- cubic Co<sub>2</sub>MnSi (111)/cubic CoSi<sub>2</sub> (111) interface: r2SCAN+rVV10 work of separation 6.42 J/m², shortest distance across 2.28 Å, contact potential -1.67 eV